Calculated properties

Formula & Symmetry & Case & Functional & Result \\
\hline
trigonal ordered Ga$_{0.5}$Al$_{0.5}$N & P3m1 & - & PET-OMat-S (machine-learned potential) & mean lattice thermal conductivity at 300 K 123.1 W/(m K); lattice thermal conductivity across the c axis at 300 K 149.0 W/(m K); lattice thermal conductivity along the c axis at 300 K 71.41 W/(m K); mean lattice thermal conductivity at 300 K with a single isotope of each element 131.6 W/(m K) \\
AgAlO2 & P63/mmc & at 2 GPa & PET-OMat-S (machine-learned potential) & mean lattice thermal conductivity at 300 K 38.27 W/(m K); lattice thermal conductivity across the c axis at 300 K 40.55 W/(m K); lattice thermal conductivity along the c axis at 300 K 33.70 W/(m K); mean lattice thermal conductivity at 300 K with a single isotope of each element 38.80 W/(m K) \\
tetragonal ordered Al$_{0.5}$In$_{0.5}$P & P$\bar{4}$m2 & - & PET-OMat-S (machine-learned potential) & mean lattice thermal conductivity at 300 K 32.41 W/(m K); lattice thermal conductivity across the c axis at 300 K 36.57 W/(m K); lattice thermal conductivity along the c axis at 300 K 24.10 W/(m K); mean lattice thermal conductivity at 300 K with a single isotope of each element 32.50 W/(m K) \\
tetragonal AlB$_{2}$N$_{3}$ & I$\bar{4}$m2 & +0.5% biaxial strain in the (100) plane & PET-OMat-S (machine-learned potential) & mean lattice thermal conductivity at 300 K 149.7 W/(m K); lattice thermal conductivity across the c axis at 300 K 174.0 W/(m K); mean lattice thermal conductivity at 300 K with a single isotope of each element 160.2 W/(m K) \\